First-principles data

Within r2SCAN, C diffusion along the coincidence interface of Cu(111) with C-terminated 3C-SiC(-1-1-1) (13:9 coincidence cell, rotation angle 13.9°, SiC strained by -1.4% and -1.4%) (remark: this method missed its lab check; an idealized interface) is found to have a migration barrier of the interstitial C (along [-101]) of 1.19 eV and a migration barrier of the interstitial C (along [1-21]) of 1.19 eV.

C diffusion along the Σ17 (530)[001] symmetric tilt grain boundary in bcc Mo was studied in r2SCAN (remark: this method missed its lab check), where its migration barrier of the interstitial C (along [001]) equals 1.90 eV and its migration barrier of the interstitial C (along [3-50]) equals 1.90 eV.